FeP4O11 (P-1) by r²SCAN+U and HSE06 -> clamped-ion dielectric permittivity ε(∞) 2.51, ε0 − ε∞ 2.78, refractive index n 1.58, optical birefringence 0.013, reflectance R (hν < Eg) 0.051, electronic polarizability 16.3 Å³ per formula unit
Sr2V3O9 (P2_1/c) by DFT-HSE06 -> clamped-ion dielectric permittivity ε(∞) 3.86, refractive index n 1.96, optical birefringence 0.042, reflectance R (hν < Eg) 0.106, electronic polarizability 21.6 Å³ per formula unit
magnesium fluorosulfate (MgS2O6F2) (P-3) by DFT-HSE06 -> clamped-ion dielectric permittivity ε(∞) 2.11, refractive index n 1.45, optical birefringence 0.045, reflectance R (hν < Eg) 0.034, electronic polarizability 9.23 Å³ per formula unit
MnCrAsO6 (P4_2nm) by DFT-HSE06 -> clamped-ion dielectric permittivity ε(∞) 5.79, refractive index n 2.41, optical birefringence 0.200, reflectance R (hν < Eg) 0.170, electronic polarizability 12.4 Å³ per formula unit
Dy2NiMnO6 double perovskite by r²SCAN+U and HSE06 -> clamped-ion dielectric permittivity ε(∞) 5.33, ε0 − ε∞ 11.0, refractive index n 2.31, optical birefringence 0.055, reflectance R (hν < Eg) 0.156, electronic polarizability 15.2 Å³ per formula unit
lead aluminate (PbAl2O4) (Ama2) by DFT-HSE06 -> clamped-ion dielectric permittivity ε(∞) 3.34, refractive index n 1.83, optical birefringence 0.032, reflectance R (hν < Eg) 0.086, electronic polarizability 10.4 Å³ per formula unit [experiment: PbAl2O4 (phase not stated): refractive index = 1.85 (at 589 nm, least principal value)]
gadolinium disilicate (Gd2Si2O7) (P-1) by r²SCAN and HSE06 -> clamped-ion dielectric permittivity ε(∞) 3.25, ε0 − ε∞ 10.2, refractive index n 1.80, optical birefringence 0.036, reflectance R (hν < Eg) 0.082, electronic polarizability 13.9 Å³ per formula unit
Ag2CdGeS4 (I-42m) by DFT-HSE06 -> clamped-ion dielectric permittivity ε(∞) 5.87, refractive index n 2.42, optical birefringence 0.051, reflectance R (hν < Eg) 0.173, electronic polarizability 27.2 Å³ per formula unit
β-zirconium(IV) molybdate by DFT-HSE06 -> clamped-ion dielectric permittivity ε(∞) 4.26, refractive index n 2.06, optical birefringence 0.064, reflectance R (hν < Eg) 0.121, electronic polarizability 17.9 Å³ per formula unit
molybdenum(III) bromide (MoBr3) (P6_3/mcm) by r²SCAN+U+rVV10 and HSE06 -> clamped-ion dielectric permittivity ε(∞) 4.26, ε0 − ε∞ 0.90, refractive index n 2.06, optical birefringence 0.474, reflectance R (hν < Eg) 0.121, electronic polarizability 14.9 Å³ per formula unit
AgIn3Se5 (P1) by r²SCAN and r²SCAN+rVV10 -> clamped-ion dielectric permittivity ε(∞) 7.53, ε0 − ε∞ 3.38, refractive index n 2.74, optical birefringence 0.070, reflectance R (hν < Eg) 0.217, electronic polarizability 41.1 Å³ per formula unit
Ag2GaBS4 (I-4) by DFT-HSE06 -> clamped-ion dielectric permittivity ε(∞) 6.14, refractive index n 2.48, optical birefringence 0.076, reflectance R (hν < Eg) 0.181, electronic polarizability 22.6 Å³ per formula unit